First-principles data

molybdenum [Im-3m, no. 229], substitutional-interstitial Mn-H pair (Mn on the Mo site), 1.75 Å pair in a 108-site cell, 2 host atoms common to both first shells, H–Mo coordination number 3 | DFT (r2SCAN) | shortest hydrogen-molybdenum distance 1.87 angstrom